DFT results

| crystal | system | method | surface-normal KE of Mo (t = 172.43 fs) [eV] | surface-normal KE of Mo (t = 224.73 fs) [eV] |
|---|---|---|---|---|
| F/Mo(100) at a coverage of 2.5 atoms/nm² | recoil ejection of Mo from the surface, kick along the outward normal to the Mo atom, which has 9 Mo-Mo and 1 Mo-F bonds to the surface and lies 1.70 Å below the highest atom, 0.79 nm² cell at 0 K, one trajectory after a recoil of 7.291 eV | r2SCAN molecular dynamics | 0.59 | 0.38 |